Formula  Case  Functional  Remark  Highest harmonic wavenumber of the defect's atoms, with the host held [cm-1]  Bader charge of that N [e]
O-site N dopant in low-density a-InGaZnO<sub>4</sub> (4.75 g/cc)  charge -1, as a nitride ion, with N bonded to Ga at 1.87 Å, Ga at 1.90 Å, Zn at 2.13 Å, In at 2.20 Å  r²SCAN  a learned potential made the glass  730  -1.60